Within PBEsol ΔSCF on r2SCAN+rVV10 geometries, a surface O atom (bonded to H and Si, and to Hf of the adsorbate; 0.1 Å below the adsorbate-free surface's top heavy atom) beside the adsorbed product of the step La-O-H* + HfCl4 → La-O-HfCl3* + HCl (earlier: LaCp3 binds at O-H and loses Cp as CpH, then H2O replaces the grafted group's Cp with OH, releasing CpH (twice)) on α-cristobalite SiO2(101) with 4.9 single silanols per nm² (coverage 0.61 per nm²) (remark: its lab check passed, but had no case like this; the product may have lower forms) is found to have a binding energy E_b of the oxygen 1s level with respect to the vacuum level of the surface without adsorbates (calibrated to one measured line) of 539.31 eV and an O 1s binding energy shift relative to the substrate peak of 1.37 eV.